Simulation summary

- W substituting for Si at the (114)[1-10] symmetric tilt grain boundary in C11b WSi2, one antisite atom per 0.82 nm²: DFT-PBEsol (remark: not checked against measurements) E_seg at the most stable segregation site, relative to a substitutional site in bulk WSi2 (negative if bound) -3.04 eV